First-principles data

Calculations on Ge₄NiPd₆PtSi₄ in Cm with LAK (remark: doubtful: it includes the strain energy of another functional's geometry) yield a ΔHf of -0.27 eV/atom.
With LDA, we obtain for BaK₅Sb₃Sr in I4̄m2 (remark: doubtful: it includes the strain energy of another functional's geometry) a ΔHf of -0.63 eV/atom.
With PBE, we obtain for Ge₂Ni₃Pt₃Si in Pm a ΔHf of -0.39 eV/atom.
Calculations on Al₄CdO₈Zn in F4̄3m with LDA yield a ΔHf of -2.95 eV/atom.
Calculations on BiInNi₆SbSn in Pmm2 with r2SCAN (remark: doubtful: it includes the strain energy of another functional's geometry) yield a ΔHf of -0.03 eV/atom.
With PBE, we obtain for CdO₄SnZn in Pmma a ΔHf of -1.40 eV/atom.
With LDA, we obtain for I₆PbSn in R3 (remark: doubtful: it includes the strain energy of another functional's geometry) a ΔHf of -0.77 eV/atom.
With MACE-MPA-0 (machine-learned potential), we obtain for CoNiRuSi₈V in Cm a ΔHf of -0.30 eV/atom.
Calculations on MnTe₂Zn in R3m with PET-OMat-S (machine-learned potential) (remark: not the ground state) yield a ΔHf of -0.29 eV/atom.
With MACE-MPA-0 (machine-learned potential), we obtain for Cd₂MgO₄Zn in P3m1 a ΔHf of -1.61 eV/atom.
With PBE, we obtain for CdSb-type AsZn a ΔHf of -0.13 eV/atom.
Calculations on Hg₂SeTe in P3m1 with PBE (remark: doubtful: it includes the strain energy of another functional's geometry) yield a ΔHf of -0.19 eV/atom.